Calculated properties

hexagonal GdHg3 (space group P6_3/mmc, No. 194) by r²SCAN → formation energy per atom -0.41 eV/atom
orthorhombic InAlN2 (space group Pmc2_1, No. 26) by r²SCAN → formation energy per atom -0.83 eV/atom
Na2S4O6·2H2O (space group C2) by r²SCAN → formation energy per atom -1.29 eV/atom; vs experiment: Na2S4O6(H2O)2 (phase not stated): formation enthalpy -550 kcal/mol (298 K)
orthorhombic V4Mn3Os (space group Pmmm, No. 47), spin polarisation off by r²SCAN → formation energy per atom -0.20 eV/atom
monoclinic Mn9Co4Ga11 (space group C2/m, No. 12) by r²SCAN → formation energy per atom -0.14 eV/atom
defect chalcopyrite MnGa2Se4 by r²SCAN → formation energy per atom -0.79 eV/atom
alpha′-NaV2O5 by r²SCAN → formation energy per atom -2.57 eV/atom
hexagonal ZnTiO3 by r2SCAN+U+rVV10 → formation energy per atom -2.67 eV/atom; vs experiment: formation enthalpy -309.1 kcal/mol (298 K)
NaBaAs3O9·3H2O (space group P-1) by r2SCAN0 → formation energy per atom -1.51 eV/atom
hexagonal WSeS (space group P-6m2, No. 187) by vdW-DF3-opt2 → formation energy per atom -0.72 eV/atom
trigonal TeSe (space group P3_121, No. 152) by optB86b-vdW → formation energy per atom -0.02 eV/atom
rhombohedral Ba2SrTeO6 (space group R-3, No. 148) by r²SCAN → formation energy per atom -2.56 eV/atom
BaPbO2 (space group C2/c) by r²SCAN → formation energy per atom -2.04 eV/atom
hexagonal K3As (space group P6_3/mmc, No. 194) by r2SCAN+rVV10 → formation energy per atom -0.47 eV/atom; vs experiment: formation enthalpy -186.2 kJ/mol (298 K)
tetragonal Cu4TiS4 (space group I-42m, No. 121) by r2SCAN+rVV10 → formation energy per atom -0.72 eV/atom
Sr4Pd3P (space group Pmm2) by r²SCAN → formation energy per atom -0.77 eV/atom
Mn2Se3 (space group R-3) by r2SCAN+rVV10 → formation energy per atom -0.76 eV/atom
tetragonal Sc2CoIn (space group P4/mmm, No. 123) by r²SCAN → formation energy per atom -0.47 eV/atom
tetragonal Sc4GeSe3 (space group I4/mmm, No. 139) by r2SCAN+rVV10 → formation energy per atom -1.69 eV/atom
orthorhombic BaFe2O4 (space group Cmc2_1, No. 36) by r2SCAN+U → formation energy per atom -2.17 eV/atom
(C4H4N2)(C2I2) (space group P-1) by r2SCAN+rVV10 → formation energy per atom 0.31 eV/atom
triclinic KZn2(HPO4)(PO4) (space group P-1, No. 2) by r²SCAN → formation energy per atom -2.14 eV/atom
defect chalcopyrite CdGa2Te4 (space group I-4) by HSE06+D3 → formation energy per atom -0.43 eV/atom
half-Heusler TiPtGe (space group F-43m, No. 216) by r²SCAN → formation energy per atom -0.98 eV/atom